formula & symmetry & case & method & remark & result \\
\hline
MnFeNi6 & P4/mmm & -2.25% biaxial strain in the (110) plane & PET-OMat-S (machine-learned potential) & - & energy relative to the unstrained structure 13.09 meV/atom; mean in-plane stress (negative in compression) -8.543 GPa \\
2H-WSe$_{2}$ & - & ε$_{biax}$ = -4.5% in the (0001) plane & r2SCAN+rVV10 & - & energy relative to the unstrained structure 69.67 meV/atom; mean in-plane stress (negative in compression) -12.87 GPa \\
WMoS$_{4}$ & P$\bar{6}$m2, no. 187 & +1.5% [0001] uniaxial strain, lateral dimensions fixed & r2SCAN+D3(BJ) & - & energy relative to the unstrained structure 0.463 meV/atom; σ$_{uniaxial}$ (tensile > 0) 0.726 GPa \\
HfTi$_{2}$V$_{2}$N$_{5}$ & R3m, no. 160 & ε$_{biax}$ = -0.8% in the (0001) plane & GFN1-xTB (tight binding) & doubtful: it relaxed to a cell whose proportions differ from the given one's by over 8% & energy relative to the unstrained structure 1.582 meV/atom; mean in-plane stress (negative in compression) -4.051 GPa \\